Calculated properties

## otherwise hydrogen-terminated Si(001) 2x1 surface with non-rebonded SB-type steps, reaction SiH2Cl2(g) → SiH2Cl* + Cl* (dissociative adsorption) at two neighbouring atoms of a step's edge (bare Si and bare Si), 4.73 nm² cell
r2SCAN+rVV10 results
length of the new Si-Si bond in the product: 2.34 Å
length of the new Cl-Si bond in the product: 2.09 Å